Computed values

When tetragonal Na₂Li₅O₂Cl₃ (space group I4/mmm) is calculated with DFT (r2SCAN), the formation energy from the elements is -1.97 eV/atom. We ran DFT (r2SCAN) on tetragonal Pd₃Bi (space group P4/mmm) and found that its net magnetization is 0.00 μB/atom. We ran DFT (r2SCAN) on ε-tantalum mononitride (space group P6̄2m) and found that its crystallographic density Dx is 14.25 g/cm3, its energy above the convex hull of competing phases is -108 meV per atom, its cohesive energy is 7.73 eV/atom and its DOS at EF is 0.082 per eV per atom. Measurements on it find a density of 14.36 g/cm³ (hexagonal, theoretical density) and a cohesive energy of 7.8 eV per atom (hexagonal, atomization enthalpy at 298 K, thermochemical cycle). When hexagonal Mo₂NH (space group P6₃/mmc) (spin-restricted) is calculated with DFT (r2SCAN), the crystallographic density Dx is 9.25 g/cm3, the cohesive energy is 4.95 eV/atom and the DOS at EF is 0.27 per eV per atom.